{"compound": "YCu4In", "space_group": "#216", "system": "r2SCAN lattice parameters and atomic positions", "method": "r2SCAN + SOC + Boltzmann transport with a constant mean free path", "remark": "the same calculation in r2SCAN missed its lab check; its Fermi surface is small, so slight doping could change this greatly", "apparent carrier density 1/(e·abs(⟨R_H⟩)) at 295 K [×10²² cm⁻³]": 1.57, "295 K Hall mobility per nm of MFP [cm²/(V s)]": 0.153}
{"compound": "asymmetric Σ3 (22-1)/(001) tilt boundary about [1-10] in face-centred cubic iridium", "method": "RPBE", "remark": "the same calculation in r2SCAN missed its lab check", "grain boundary energy per unit area [J m-2]": 1.275}